LDA run on Pd₄PtFe₅ (space group Cmmm, No. 65) finished: net magnetic moment μ = 1.62 μ_B/atom
r²SCAN+SOC run on NpAsTe (space group P4/nmm, No. 129) finished: net magnetic moment μ = 1.14 μ_B/atom
HSE06 run on CoVHfSi₂ (space group I4̄m2, No. 119) finished: net magnetic moment μ = 0.85 μ_B/atom
HSE06 run on RhNiAgCl₆ (space group P3̄1m, No. 162) finished: net magnetic moment μ = 0.22 μ_B/atom
LDA run on CoRh₅ (space group P2/m, No. 10), parallel magnetic moments finished: net magnetic moment μ = 0.34 μ_B/atom
r²SCAN-L run on GaPu (space group Cmmm, No. 65) finished: net magnetic moment μ = 2.69 μ_B/atom
LDA run on LaMnGe (space group P4/nmm), +2% uniaxial strain along [001], other dimensions held finished: net magnetic moment μ = 0.53 μ_B/atom
PBEsol run on Pd₆FeHf (space group P4/mmm, No. 123), lattice fixed to that of HfTiPd₆ finished: net magnetic moment μ = 0.54 μ_B/atom
r2SCAN run on Cu₃Pt₂Co₂ (space group C2/m, No. 12), (001) biaxial strain, ε = +0.75% finished: net magnetic moment μ = 0.62 μ_B/atom
BEEF-vdW run on VCs₂F₂I₄ (space group I4/mmm, No. 139) finished: net magnetic moment μ = 0.11 μ_B/atom
HSE06 run on PdPtCo₂ (space group P4/mmm, No. 123), +1% strain applied along the [001] axis finished: net magnetic moment μ = 1.23 μ_B/atom
r2SCAN run on Zn₄Pt₅Co (space group P4/mmm, No. 123) finished: net magnetic moment μ = 0.25 μ_B/atom